First-principles data

When Va<sub>Fe</sub><sup>0</sup> in FeGdSi [P4/nmm] (24 atoms/cell) is calculated with r²SCAN, the density of states within about 0.4 eV of the Fermi level is 0.610 states/eV per atom, the spin polarisation near the Fermi level is -25.67 %, the net spin moment of the cell is 80.05 μB and the largest spin moment on one atom is 7.380 μB.
We ran GFN1-xTB (tight binding) on Va<sub>Ag</sub><sup>0</sup> in a sheet of AgBrCl (36 atoms/cell) (remark: doubtful: it relaxed to a cell whose proportions differ from the given one's by over 8%) and found that its density of states within about 0.4 eV of the Fermi level is 0.291 states/eV per atom.